Computed values

Q: What does DFT-PBEsol give for BaTiV2O8 (barium titanium vanadium oxide) (space group C2/m)?
A: The volume is 15.2 A^3/atom.

Task: estimate the DFT-HSE06 result for the (101) surface of Co2Pt3Cu (space group P4/mmm) (7.8 Å film).
Answer: net spin moment 0.92 μB/atom

Q: What does DFT-r2SCAN give for Hg_Au in AuZnGe (gold zinc germanide) (space group F-43m) (1 out of 8)?
A: The average DOS within approximately ±0.4 eV of the Fermi level is 0.267 states/eV per atom.

Task: estimate the MACE-MPA-0 (machine-learned potential) result for the (11-20) surface of Mg-Au-Cu compound Mg4Au3Cu (space group R-3m) (6.8 Å slab).
Answer: surface energy per unit area 0.76 J m-2

Task: estimate the DFT-PBEsol result for Au4Ag7Sb (gold silver antimonide) (space group C2/m).
Answer: average DOS within approximately ±0.4 eV of the Fermi level 0.262 states/eV per atom

Q: What does DFT-r2SCAN give for Al3GaS2Se4 (space group P1)?
A: The polycrystalline transverse sound velocity is 2.482 km s⁻¹ and the Debye temperature (elastic) is 282.4 K.

Q: What does DFT-PBEsol give for Ti2Rh (space group I4/mmm)?
A: The heat of formation is -0.64 eV atom⁻¹.

Task: estimate the DFT-r2SCAN result for Lu_Sc in Sc-Ti-Al compound Sc4TiAl3 (space group P4/mmm) (1 out of 16).
Answer: average DOS within approximately ±0.4 eV of the Fermi level 0.521 states/eV per atom, spin polarization near the Fermi level -0.48 %, total magnetic moment per cell 14.2 Bohr magnetons and max. atomic spin moment ms 1.956 Bohr magnetons

Task: estimate the DFT-r2SCAN result for KAgRuF6 (potassium silver ruthenium fluoride) (space group P312) (remark: doubtful: the cell's symmetry or starting geometry may have kept it from a lower structure).
Answer: max. atomic spin moment ms 1.343 Bohr magnetons

Task: estimate the vdW-DF3-opt1 result for Bi_In (site 1 of 2) in In3Te4 (indium telluride) (space group R-3m) (1 out of 12) (remark: doubtful: it includes the strain energy of another functional's geometry).
Answer: ΔE_sub 0.39 eV

Q: What does DFT-PBEsol give for Sc4TaP3N2 (space group Imm2) (remark: doubtful: the cell and its end members may not have kept one structure)?
A: The energy of mixing ΔE_mix (reference states: Sc4TaN5 and Sc4TaP5, both in space group Immm) is 254.1 meV atom⁻¹.

Q: What does PBEsol+U+SOC give for the (100) surface of Be2Pr2GeO7 (space group P-421m) (3.8 Å film) (remark: not the ground state; doubtful: it includes the strain energy of another functional's geometry)?
A: The surface energy per unit area is 1.21 J m-2.

Task: estimate the MS0 result for Bi_V (site 2 of 3) in V3SnO8 (vanadium tin oxide) (space group P2) (1 out of 6).
Answer: average DOS within approximately ±0.4 eV of the Fermi level 0.088 states/eV per atom, spin polarization near the Fermi level 82.73 %, total magnetic moment per cell 4 Bohr magnetons and max. atomic spin moment ms 1.706 Bohr magnetons

Q: What does DFT-HSE06 give for Zn3Se2Te (space group I-4m2)?
A: The calculated Eg^dir is 1.984 eV.

Q: What does DFT-PBEsol give for the La-Ni-Sn compound La3NiSn (space group P63/mmc)?
A: The heat of formation is -0.46 eV atom⁻¹.

Q: What does DFT-HSE06 give for La6GeTe3S2 (space group C2/m)?
A: The average DOS within approximately ±0.4 eV of the Fermi level is 0.372 states/eV per atom.

Task: estimate the HSE06+D3 result for a two-dimensional crystal of InGaSTe (space group R3m) (thickness of 2 layers).
Answer: calculated Eg^dir 1.786 eV and hole conductivity effective mass (directional harmonic mean) 3.022 m_0

Q: What does r2SCAN+D3(BJ) give for Na_Te in beta-GaTe (1 out of 16)?
A: The cell length a is 4.039 Å, the c is 16.98 Å, the average distance from the dopant site to its 3 nearest neighbors is 3.169 Å and the relative change in volume per atom is -1.540 %.

Task: estimate the DFT-PBEsol result for Sb_Sn in La2SnGe2 (lanthanum tin germanide) (space group P4/mbm) (1 out of 6).
Answer: average DOS within approximately ±0.4 eV of the Fermi level 0.463 states/eV per atom

Q: What does N12-SX give for the (010) surface of Pb4SnS5 (lead tin sulfide) (space group C2/m) (8.3 Å slab)?
A: The ionisation energy is 4.67 eV.

Task: estimate the HSE06+BSE result for MgCdHf2Ti2O10 (space group Cm).
Answer: Eb (lowest direct exciton) 0.943 eV, optical gap (lowest bright exciton) 3.934 eV, strong-absorption onset (α = 10 μm⁻¹) 3.949 eV, reflectivity at 589 nm 13.64 % and refractive index at 589 nm 2.171

Q: What does PET-OMat-S (machine-learned potential) give for Si8Ge3C3Sn2 (space group Pm)?
A: The volume is 18.3 A^3/atom.

Q: What does SevenNet-l3i5 (machine-learned potential) give for Cu_Ag in La-Rh-Ag-Ga compound LaRhAgGa2 (space group Cmme) (1 out of 6)?
A: The ΔE_sub is -0.26 eV.

Task: estimate the MACE-MPA-0 (machine-learned potential) result for the Y-Cu-Ga compound Y2CuGa (space group P4/mmm).
Answer: shear modulus (VRH average) 37.58 GPa, VRH Young's modulus 95.93 GPa, C11 111.6 GPa, C12 51.19 GPa, C13 52.66 GPa and C33 107.6 GPa

Q: What does DFT-PBEsol give for K2PbMoWO8 (space group R3m)?
A: The volume is 16.7 A^3/atom.

Q: What does DFT-HSE06 give for Vac_Mg⁰ in MgAuSb (magnesium gold antimonide) (space group I-4m2) ((001) biaxial strain ε = -2%, 24-atom cell, relative to the pure elements) (remark: doubtful: it includes the strain energy of another functional's geometry)?
A: The E_form is 0.80 eV.

Q: What does DFT-PBEsol give for a (001) film of ErTiGe (about 8 Å thick, with Gd for the outermost Er)?
A: The net spin moment is 2.25 μB/atom.

Task: estimate the DFT-HSE06 result for the (110) surface of vacancy-ordered double perovskite Rb2PdBr6 (space group Fm-3m) (7.3 Å film).
Answer: average nearest-neighbor distance ⟨dNN⟩ 2.703 Å, geometric slab thickness excluding atomic radii 6.980 Å and minimum nearest-neighbour distance 2.459 Å

Task: estimate the HSE12s result for Ga_Mg⁰ in MgV4GaC2 (magnesium vanadium gallium carbide) (space group P-6m2) (supercell of 32 atoms).
Answer: average DOS within approximately ±0.4 eV of the Fermi level 0.464 states/eV per atom

Q: What does r2SCANh give for O_i⁰ in Sr2HfTe4 (strontium hafnium telluride) (space group Pbam) (supercell of 28 atoms)?
A: The calculated largest Eg near the Fermi energy is 1.377 eV and the calculated E_gap (HOMO-LUMO) is 1.377 eV.

Task: estimate the HISS result for the (100) surface of MgNb2S4 (space group Pnnm) (5.7 Å film).
Answer: electron affinity (EA) 3.70 eV

Task: estimate the DFT (LDA) result for the (110) surface of Ta-Pd compound TaPd (space group P4/mmm) (11.8 Å slab).
Answer: E_vac − EF 4.59 eV